Computed values

Compound & Case & Functional & Remark & q_Al (IAO, ground state) [e] \\
\hline
non-crystalline ZrO2 layer over a non-crystalline Al2O3 underlayer & Al atom (bonded to 5 O at 1.83 to 2.03 Å; 1.8 Å from the defect's centre; 1.7 Å into the amorphous Al2O3 from the interface) at an O vacancy (charge +2; 0.1 Å into the amorphous Al2O3 from the interface) in a stack & HSE06 & one small model of the interface; includes a wider rearrangement of the stack; atoms move off their sites; the defect has rebonded away from its first site & 1.27 \\
Al2O3 on In0.5Ga0.5As(001) with As termination & Al atom (bonded to 4 O at 1.72 to 1.84 Å; bonded to the added O; 1.0 Å into the amorphous Al2O3 from the interface) at an As dangling bond (backed by one Al, one Ga and one In) with O in place of the As (charge 0; 0.7 Å into the In0.5Ga0.5As from the interface) in a stack & HSE06 & one small model of the interface; the alloy is an ordered stand-in & 1.34 \\
amorphous Al2O3 on amorphous InGaZnO4 & Al atom (bonded to 4 O at 1.74 to 2.15 Å and 1 S at 2.35 Å; bonded to the added S; 3.3 Å into the amorphous Al2O3 from the interface) at an O vacancy with added S (charge +2; 5.6 Å into the amorphous Al2O3 from the interface) in a stack & HSE06 & one small model of the interface; includes a wider rearrangement of the stack & 1.17 \\
Al2O3 on Al0.25Ga0.75N(0001) & Al atom (bonded to 4 O at 1.79 to 1.94 Å and 1 Al at 2.46 Å; 1.5 Å from the defect's centre; 2.4 Å into the amorphous Al2O3 from the interface at the Ga face (0001) of Al0.25Ga0.75N) at an O vacancy (charge 0; 2.7 Å into the amorphous Al2O3 from the interface at the Ga face (0001) of Al0.25Ga0.75N) in a stack & HSE06 & one small model of the interface; the glass has partly ordered; atoms move off their sites & 0.98 \\